Relaxed structures from a DFT study of Al(N(CH3)2)Cl2 adsorbed on Al/Cu-terminated η2-CuAl(001) (axes b < c < a)

They can include metastable forms and reference structures, such as a clean host or a free molecule. Learned potentials proposed many of the starting structures, and made any amorphous part.

A slab (Al61C2Cl2Cu55H6N), relaxed in rev-vdW-DF2 with the first 80 atoms held:
127
Lattice="11.861 0 0 -5.7262 10.3872 0 0 0 27.5" pbc="T T F"
Al 3.222 1.439 6
Cu 5.719 1.651 6.026
Al -0.295 3.516 6
Cu 2.202 3.728 6.026
Al 8.048 5.594 6
Cu -1.315 5.806 6.026
Al 4.531 7.671 6
Cu 7.028 7.883 6.026
Al 1.013 9.749 6
Cu 3.511 9.961 6.026
Al 8.217 1.863 6.053
Al 4.699 3.94 6.053
Al 1.182 6.018 6.053
Al -2.335 8.095 6.053
Al 6.008 10.173 6.053
Cu 1.074 1.818 7.314
Cu 9.417 3.895 7.314
Cu 5.9 5.973 7.314
Cu 2.382 8.05 7.314
Cu -1.135 10.128 7.314
Cu 10.333 1.429 7.399
Cu 6.815 3.507 7.399
Cu 3.298 5.584 7.399
Cu -0.219 7.662 7.399
Cu -3.737 9.739 7.399
Al 5.745 1.694 8.638
Al 2.228 3.772 8.638
Al -1.29 5.849 8.638
Al 7.054 7.926 8.638
Al 3.536 10.004 8.638
Al 2.954 0.985 8.86
Al -0.563 3.063 8.86
Al 7.78 5.14 8.86
Al 4.263 7.217 8.86
Al 0.745 9.295 8.86
Al 0.163 0.276 9.083
Al 8.507 2.353 9.083
Al 4.989 4.431 9.083
Al 1.472 6.508 9.083
Al -2.046 8.586 9.083
Cu 7.436 0.541 10.321
Cu 3.919 2.618 10.321
Cu 0.401 4.696 10.321
Cu -3.116 6.773 10.321
Cu 5.227 8.851 10.321
Cu 4.834 0.152 10.406
Cu 1.317 2.229 10.406
Cu -2.201 4.307 10.406
Cu 6.143 6.384 10.406
Cu 2.625 8.462 10.406
Al 9.552 0.107 11.668
Cu 0.189 0.319 11.694
Al 2.686 0.531 11.72
Al 6.035 2.185 11.668
Cu 8.532 2.397 11.694
Al -0.832 2.608 11.72
Al 2.517 4.262 11.668
Cu 5.015 4.474 11.694
Al 7.512 4.686 11.72
Al -1 6.34 11.668
Cu 1.497 6.551 11.694
Al 3.995 6.763 11.72
Al -4.518 8.417 11.668
Cu -2.02 8.629 11.694
Al 0.477 8.841 11.72
Cu 7.404 0.486 12.982
Cu 3.886 2.564 12.982
Cu 0.369 4.641 12.982
Cu -3.148 6.718 12.982
Cu 5.195 8.796 12.982
Cu 4.802 0.097 13.067
Cu 1.284 2.175 13.067
Cu -2.233 4.252 13.067
Cu 6.111 6.33 13.067
Cu 2.593 8.407 13.067
Al 0.214 0.362 14.305
Al 8.557 2.44 14.305
Al 5.04 4.517 14.305
Al 1.523 6.595 14.305
Al -1.995 8.672 14.305
Al 2.252 3.837 14.546
Al -1.244 5.92 14.537
Al 7.092 7.99 14.541
Al 3.574 10.082 14.536
Al 5.789 1.732 14.569
Al 2.976 1.029 14.742
Al -0.553 3.124 14.743
Al 0.796 9.325 14.732
Al 7.812 5.193 14.756
Al 4.295 7.275 14.758
Cu -3.818 9.612 16.041
Cu 10.268 1.297 16.072
Cu 4.185 3.055 16.134
Cu 6.732 3.372 16.084
Cu 3.217 5.449 16.068
Cu -0.304 7.538 16.075
Cu 7.689 1.02 16.229
Cu 0.692 5.141 16.21
Cu -2.839 7.239 16.2
Cu 5.494 9.311 16.194
Al 8.962 3.1 17.096
Al 5.434 5.198 17.055
Al 1.902 7.257 17.107
Al -1.604 9.377 17.121
Al 0.619 1.021 17.152
Cu 3.045 1.157 17.226
Cu -0.433 3.227 17.241
Cu 0.829 9.488 17.215
Cu 7.892 5.32 17.253
Al -1.49 5.473 17.316
Cu 4.359 7.398 17.263
Al 6.842 7.573 17.333
Al 3.303 9.643 17.314
Al 2.059 3.442 17.479
Al 5.567 1.427 17.554
Al 3.474 1.65 19.489
N 5.444 1.804 19.532
H 5.537 3.935 19.491
Cl 2.671 3.82 19.763
H 7.085 3.132 19.854
C 5.994 3.088 20.02
H -0.053 10.119 20.005
H 7.16 0.704 20.166
C 6.068 0.708 20.322
H 5.796 3.209 21.098
Cl 2.789 0.591 21.217
H 5.853 0.839 21.394

A slab (Al61C2Cl2Cu55H6N), relaxed in rev-vdW-DF2 with the first 80 atoms held:
127
Lattice="11.861 0 0 -5.7262 10.3872 0 0 0 27.5" pbc="T T F"
Al 3.222 1.439 6
Cu 5.719 1.651 6.026
Al -0.295 3.516 6
Cu 2.202 3.728 6.026
Al 8.048 5.594 6
Cu -1.315 5.806 6.026
Al 4.531 7.671 6
Cu 7.028 7.883 6.026
Al 1.013 9.749 6
Cu 3.511 9.961 6.026
Al 8.217 1.863 6.053
Al 4.699 3.94 6.053
Al 1.182 6.018 6.053
Al -2.335 8.095 6.053
Al 6.008 10.173 6.053
Cu 1.074 1.818 7.314
Cu 9.417 3.895 7.314
Cu 5.9 5.973 7.314
Cu 2.382 8.05 7.314
Cu -1.135 10.128 7.314
Cu 10.333 1.429 7.399
Cu 6.815 3.507 7.399
Cu 3.298 5.584 7.399
Cu -0.219 7.662 7.399
Cu -3.737 9.739 7.399
Al 5.745 1.694 8.638
Al 2.228 3.772 8.638
Al -1.29 5.849 8.638
Al 7.054 7.926 8.638
Al 3.536 10.004 8.638
Al 2.954 0.985 8.86
Al -0.563 3.063 8.86
Al 7.78 5.14 8.86
Al 4.263 7.217 8.86
Al 0.745 9.295 8.86
Al 0.163 0.276 9.083
Al 8.507 2.353 9.083
Al 4.989 4.431 9.083
Al 1.472 6.508 9.083
Al -2.046 8.586 9.083
Cu 7.436 0.541 10.321
Cu 3.919 2.618 10.321
Cu 0.401 4.696 10.321
Cu -3.116 6.773 10.321
Cu 5.227 8.851 10.321
Cu 4.834 0.152 10.406
Cu 1.317 2.229 10.406
Cu -2.201 4.307 10.406
Cu 6.143 6.384 10.406
Cu 2.625 8.462 10.406
Al 9.552 0.107 11.668
Cu 0.189 0.319 11.694
Al 2.686 0.531 11.72
Al 6.035 2.185 11.668
Cu 8.532 2.397 11.694
Al -0.832 2.608 11.72
Al 2.517 4.262 11.668
Cu 5.015 4.474 11.694
Al 7.512 4.686 11.72
Al -1 6.34 11.668
Cu 1.497 6.551 11.694
Al 3.995 6.763 11.72
Al -4.518 8.417 11.668
Cu -2.02 8.629 11.694
Al 0.477 8.841 11.72
Cu 7.404 0.486 12.982
Cu 3.886 2.564 12.982
Cu 0.369 4.641 12.982
Cu -3.148 6.718 12.982
Cu 5.195 8.796 12.982
Cu 4.802 0.097 13.067
Cu 1.284 2.175 13.067
Cu -2.233 4.252 13.067
Cu 6.111 6.33 13.067
Cu 2.593 8.407 13.067
Al 0.214 0.362 14.305
Al 8.557 2.44 14.305
Al 5.04 4.517 14.305
Al 1.523 6.595 14.305
Al -1.995 8.672 14.305
Al 5.779 1.769 14.531
Al -1.256 5.941 14.505
Al 7.096 7.999 14.535
Al 3.575 10.069 14.538
Al 2.267 3.801 14.571
Al 2.995 1 14.709
Al -0.559 3.122 14.754
Al 7.816 5.196 14.756
Al 4.298 7.269 14.764
Al 0.776 9.348 14.761
Cu 10.275 1.283 16.057
Cu 6.745 3.37 16.066
Cu 0.676 5.116 16.127
Cu 3.209 5.444 16.089
Cu -0.309 7.522 16.081
Cu -3.85 9.62 16.086
Cu 7.695 0.986 16.18
Cu 4.169 3.09 16.207
Cu -2.854 7.216 16.187
Cu 5.49 9.306 16.191
Al 8.944 3.052 17.148
Al 5.428 5.163 17.11
Al 1.908 7.266 17.073
Al -1.638 9.332 17.1
Cu 3.012 1.173 17.169
Cu -0.475 3.225 17.238
Al 5.493 1.324 17.296
Cu 7.888 5.291 17.26
Al -1.503 5.444 17.295
Cu 4.361 7.387 17.267
Al 6.834 7.548 17.317
Cu 0.827 9.468 17.265
Al 3.317 9.645 17.332
Al 0.547 0.956 17.382
Al 2.033 3.449 17.53
H 1.102 5.687 19.445
Al 0.085 2.993 19.525
N 1.925 3.722 19.518
Cl 0.309 0.704 19.787
H 2.866 5.625 19.751
H 2.999 1.943 19.984
C 1.901 5.135 19.968
H 3.946 3.448 20.141
C 2.952 2.994 20.299
H 1.701 5.194 21.049
Cl -0.953 3.678 21.265
H 2.716 3.034 21.376

A slab (Al61C2Cl2Cu55H6N), relaxed in rev-vdW-DF2 with the first 80 atoms held:
127
Lattice="11.861 0 0 -5.7262 10.3872 0 0 0 27.5" pbc="T T F"
Al 3.222 1.439 6
Cu 5.719 1.651 6.026
Al -0.295 3.516 6
Cu 2.202 3.728 6.026
Al 8.048 5.594 6
Cu -1.315 5.806 6.026
Al 4.531 7.671 6
Cu 7.028 7.883 6.026
Al 1.013 9.749 6
Cu 3.511 9.961 6.026
Al 8.217 1.863 6.053
Al 4.699 3.94 6.053
Al 1.182 6.018 6.053
Al -2.335 8.095 6.053
Al 6.008 10.173 6.053
Cu 1.074 1.818 7.314
Cu 9.417 3.895 7.314
Cu 5.9 5.973 7.314
Cu 2.382 8.05 7.314
Cu -1.135 10.128 7.314
Cu 10.333 1.429 7.399
Cu 6.815 3.507 7.399
Cu 3.298 5.584 7.399
Cu -0.219 7.662 7.399
Cu -3.737 9.739 7.399
Al 5.745 1.694 8.638
Al 2.228 3.772 8.638
Al -1.29 5.849 8.638
Al 7.054 7.926 8.638
Al 3.536 10.004 8.638
Al 2.954 0.985 8.86
Al -0.563 3.063 8.86
Al 7.78 5.14 8.86
Al 4.263 7.217 8.86
Al 0.745 9.295 8.86
Al 0.163 0.276 9.083
Al 8.507 2.353 9.083
Al 4.989 4.431 9.083
Al 1.472 6.508 9.083
Al -2.046 8.586 9.083
Cu 7.436 0.541 10.321
Cu 3.919 2.618 10.321
Cu 0.401 4.696 10.321
Cu -3.116 6.773 10.321
Cu 5.227 8.851 10.321
Cu 4.834 0.152 10.406
Cu 1.317 2.229 10.406
Cu -2.201 4.307 10.406
Cu 6.143 6.384 10.406
Cu 2.625 8.462 10.406
Al 9.552 0.107 11.668
Cu 0.189 0.319 11.694
Al 2.686 0.531 11.72
Al 6.035 2.185 11.668
Cu 8.532 2.397 11.694
Al -0.832 2.608 11.72
Al 2.517 4.262 11.668
Cu 5.015 4.474 11.694
Al 7.512 4.686 11.72
Al -1 6.34 11.668
Cu 1.497 6.551 11.694
Al 3.995 6.763 11.72
Al -4.518 8.417 11.668
Cu -2.02 8.629 11.694
Al 0.477 8.841 11.72
Cu 7.404 0.486 12.982
Cu 3.886 2.564 12.982
Cu 0.369 4.641 12.982
Cu -3.148 6.718 12.982
Cu 5.195 8.796 12.982
Cu 4.802 0.097 13.067
Cu 1.284 2.175 13.067
Cu -2.233 4.252 13.067
Cu 6.111 6.33 13.067
Cu 2.593 8.407 13.067
Al 0.214 0.362 14.305
Al 8.557 2.44 14.305
Al 5.04 4.517 14.305
Al 1.523 6.595 14.305
Al -1.995 8.672 14.305
Al 5.787 1.769 14.521
Al 2.257 3.835 14.526
Al -1.249 5.915 14.542
Al 7.098 7.981 14.526
Al 3.586 10.081 14.523
Al 2.972 1.035 14.741
Al 7.812 5.175 14.731
Al 4.297 7.235 14.71
Al -0.543 3.104 14.759
Al 0.76 9.378 14.807
Cu 7.712 0.957 16.14
Cu 10.195 1.305 16.122
Cu 6.766 3.345 16.066
Cu 3.194 5.437 16.062
Cu -0.293 7.536 16.095
Cu 5.486 9.271 16.126
Cu -3.82 9.595 16.056
Cu 4.161 3.053 16.164
Cu 0.641 5.138 16.197
Cu -2.847 7.211 16.176
Al 0.556 0.975 17.11
Al 5.418 5.132 17.063
Al 1.904 7.249 17.148
Al -1.627 9.299 17.14
Cu 3.017 1.132 17.244
Cu 7.861 5.294 17.208
Cu 4.371 7.33 17.182
Al 5.474 1.3 17.274
Cu -0.516 3.197 17.26
Al 1.969 3.369 17.293
Al -1.575 5.384 17.277
Al 6.824 7.545 17.297
Cu 0.872 9.499 17.379
Al 3.393 9.575 17.377
Al 8.791 2.942 17.527
Al 7.441 0.616 19.3
N 8.224 2.437 19.395
H 6.222 3.203 19.366
Cl 3.713 9.879 19.69
H 7.468 4.396 19.824
H 10.267 2.056 19.913
C 7.161 3.34 19.925
C 9.392 2.583 20.313
H 9.645 3.651 20.415
H 6.969 3.114 20.985
Cl 6.349 0.294 21.123
H 9.154 2.181 21.312

A slab (Al61C2Cl2Cu55H6N), relaxed in rev-vdW-DF2 with the first 80 atoms held:
127
Lattice="11.861 0 0 -5.7262 10.3872 0 0 0 27.5" pbc="T T F"
Al 3.222 1.439 6
Cu 5.719 1.651 6.026
Al -0.295 3.516 6
Cu 2.202 3.728 6.026
Al 8.048 5.594 6
Cu -1.315 5.806 6.026
Al 4.531 7.671 6
Cu 7.028 7.883 6.026
Al 1.013 9.749 6
Cu 3.511 9.961 6.026
Al 8.217 1.863 6.053
Al 4.699 3.94 6.053
Al 1.182 6.018 6.053
Al -2.335 8.095 6.053
Al 6.008 10.173 6.053
Cu 1.074 1.818 7.314
Cu 9.417 3.895 7.314
Cu 5.9 5.973 7.314
Cu 2.382 8.05 7.314
Cu -1.135 10.128 7.314
Cu 10.333 1.429 7.399
Cu 6.815 3.507 7.399
Cu 3.298 5.584 7.399
Cu -0.219 7.662 7.399
Cu -3.737 9.739 7.399
Al 5.745 1.694 8.638
Al 2.228 3.772 8.638
Al -1.29 5.849 8.638
Al 7.054 7.926 8.638
Al 3.536 10.004 8.638
Al 2.954 0.985 8.86
Al -0.563 3.063 8.86
Al 7.78 5.14 8.86
Al 4.263 7.217 8.86
Al 0.745 9.295 8.86
Al 0.163 0.276 9.083
Al 8.507 2.353 9.083
Al 4.989 4.431 9.083
Al 1.472 6.508 9.083
Al -2.046 8.586 9.083
Cu 7.436 0.541 10.321
Cu 3.919 2.618 10.321
Cu 0.401 4.696 10.321
Cu -3.116 6.773 10.321
Cu 5.227 8.851 10.321
Cu 4.834 0.152 10.406
Cu 1.317 2.229 10.406
Cu -2.201 4.307 10.406
Cu 6.143 6.384 10.406
Cu 2.625 8.462 10.406
Al 9.552 0.107 11.668
Cu 0.189 0.319 11.694
Al 2.686 0.531 11.72
Al 6.035 2.185 11.668
Cu 8.532 2.397 11.694
Al -0.832 2.608 11.72
Al 2.517 4.262 11.668
Cu 5.015 4.474 11.694
Al 7.512 4.686 11.72
Al -1 6.34 11.668
Cu 1.497 6.551 11.694
Al 3.995 6.763 11.72
Al -4.518 8.417 11.668
Cu -2.02 8.629 11.694
Al 0.477 8.841 11.72
Cu 7.404 0.486 12.982
Cu 3.886 2.564 12.982
Cu 0.369 4.641 12.982
Cu -3.148 6.718 12.982
Cu 5.195 8.796 12.982
Cu 4.802 0.097 13.067
Cu 1.284 2.175 13.067
Cu -2.233 4.252 13.067
Cu 6.111 6.33 13.067
Cu 2.593 8.407 13.067
Al 0.214 0.362 14.305
Al 8.557 2.44 14.305
Al 5.04 4.517 14.305
Al 1.523 6.595 14.305
Al -1.995 8.672 14.305
Al 5.785 1.755 14.531
Al 2.28 3.845 14.51
Al 7.09 7.99 14.529
Al 3.572 10.07 14.544
Al -1.273 5.913 14.556
Al 2.987 1.035 14.747
Al 7.774 5.184 14.71
Al 4.286 7.266 14.733
Al -0.497 3.109 14.801
Al 0.772 9.335 14.759
Cu 3.192 5.458 16.048
Cu 10.264 1.3 16.087
Cu 6.733 3.354 16.07
Cu 0.621 5.135 16.107
Cu -0.277 7.488 16.122
Cu -3.823 9.605 16.056
Cu 7.712 0.98 16.198
Cu 4.176 3.054 16.181
Cu -2.855 7.216 16.173
Cu 5.483 9.295 16.174
Al 0.584 0.984 17.149
Al 8.978 3.131 17.09
Al 5.387 5.14 17.107
Al -1.614 9.307 17.082
Cu 7.833 5.304 17.177
Cu 4.359 7.365 17.214
Cu 3.046 1.134 17.251
Al 5.521 1.293 17.302
Al 1.999 3.372 17.283
Al 6.827 7.542 17.3
Cu 0.849 9.422 17.258
Al 3.286 9.56 17.295
Cu -0.435 3.257 17.364
Al 1.868 7.104 17.382
Al -1.569 5.558 17.503
Al 0.211 4.485 19.426
N -1.325 5.708 19.482
H -0.43 7.646 19.485
Cl 1.846 6.123 19.584
H 9.338 3.986 19.919
H -2.165 7.609 19.916
H 8.468 5.546 20.009
C -1.2 7.08 20.023
C -2.434 5.041 20.219
H -0.935 7.054 21.094
Cl 0.416 3.434 21.281
H -2.233 5.071 21.302

A slab (Al61C2Cl2Cu55H6N), relaxed in rev-vdW-DF2 with the first 80 atoms held:
127
Lattice="11.861 0 0 -5.7262 10.3872 0 0 0 27.5" pbc="T T F"
Al 3.222 1.439 6
Cu 5.719 1.651 6.026
Al -0.295 3.516 6
Cu 2.202 3.728 6.026
Al 8.048 5.594 6
Cu -1.315 5.806 6.026
Al 4.531 7.671 6
Cu 7.028 7.883 6.026
Al 1.013 9.749 6
Cu 3.511 9.961 6.026
Al 8.217 1.863 6.053
Al 4.699 3.94 6.053
Al 1.182 6.018 6.053
Al -2.335 8.095 6.053
Al 6.008 10.173 6.053
Cu 1.074 1.818 7.314
Cu 9.417 3.895 7.314
Cu 5.9 5.973 7.314
Cu 2.382 8.05 7.314
Cu -1.135 10.128 7.314
Cu 10.333 1.429 7.399
Cu 6.815 3.507 7.399
Cu 3.298 5.584 7.399
Cu -0.219 7.662 7.399
Cu -3.737 9.739 7.399
Al 5.745 1.694 8.638
Al 2.228 3.772 8.638
Al -1.29 5.849 8.638
Al 7.054 7.926 8.638
Al 3.536 10.004 8.638
Al 2.954 0.985 8.86
Al -0.563 3.063 8.86
Al 7.78 5.14 8.86
Al 4.263 7.217 8.86
Al 0.745 9.295 8.86
Al 0.163 0.276 9.083
Al 8.507 2.353 9.083
Al 4.989 4.431 9.083
Al 1.472 6.508 9.083
Al -2.046 8.586 9.083
Cu 7.436 0.541 10.321
Cu 3.919 2.618 10.321
Cu 0.401 4.696 10.321
Cu -3.116 6.773 10.321
Cu 5.227 8.851 10.321
Cu 4.834 0.152 10.406
Cu 1.317 2.229 10.406
Cu -2.201 4.307 10.406
Cu 6.143 6.384 10.406
Cu 2.625 8.462 10.406
Al 9.552 0.107 11.668
Cu 0.189 0.319 11.694
Al 2.686 0.531 11.72
Al 6.035 2.185 11.668
Cu 8.532 2.397 11.694
Al -0.832 2.608 11.72
Al 2.517 4.262 11.668
Cu 5.015 4.474 11.694
Al 7.512 4.686 11.72
Al -1 6.34 11.668
Cu 1.497 6.551 11.694
Al 3.995 6.763 11.72
Al -4.518 8.417 11.668
Cu -2.02 8.629 11.694
Al 0.477 8.841 11.72
Cu 7.404 0.486 12.982
Cu 3.886 2.564 12.982
Cu 0.369 4.641 12.982
Cu -3.148 6.718 12.982
Cu 5.195 8.796 12.982
Cu 4.802 0.097 13.067
Cu 1.284 2.175 13.067
Cu -2.233 4.252 13.067
Cu 6.111 6.33 13.067
Cu 2.593 8.407 13.067
Al 0.214 0.362 14.305
Al 8.557 2.44 14.305
Al 5.04 4.517 14.305
Al 1.523 6.595 14.305
Al -1.995 8.672 14.305
Al 5.784 1.758 14.516
Al 2.271 3.842 14.526
Al 7.106 8.016 14.511
Al 3.569 10.065 14.524
Al -1.27 5.884 14.599
Al -0.512 3.075 14.727
Al 7.765 5.195 14.729
Al 4.293 7.253 14.745
Al 0.761 9.323 14.699
Al 2.975 1.023 14.757
Cu 10.251 1.275 16.059
Cu 6.72 3.354 16.059
Cu 0.64 5.121 16.131
Cu 3.175 5.462 16.092
Cu -2.855 7.187 16.131
Cu -0.301 7.54 16.061
Cu 5.481 9.274 16.147
Cu -3.761 9.559 16.121
Cu 7.699 0.984 16.162
Cu 4.16 3.037 16.152
Al 0.593 0.961 17.106
Al 8.944 3.088 17.111
Al 5.379 5.12 17.124
Al 5.471 1.222 17.228
Cu -0.463 3.191 17.213
Cu 7.843 5.279 17.209
Cu 4.327 7.358 17.24
Al 6.811 7.513 17.244
Cu 0.835 9.436 17.152
Cu 3.047 1.102 17.261
Al 1.996 3.385 17.305
Al 3.274 9.563 17.259
Al 1.804 7.132 17.397
Al -1.5 5.485 17.502
Al -1.657 9.12 17.55
N -1.668 8.612 19.498
Al -0.984 6.758 19.63
H -3.657 7.834 19.591
Cl 1.35 6.862 19.703
H -3.531 9.601 19.867
H 0.178 9.606 19.913
C -3.05 8.626 20.06
H 4.443 0.186 20.266
C -0.848 9.56 20.305
H -3.027 8.439 21.144
H -0.815 9.229 21.357
Cl -1.424 6.116 21.634
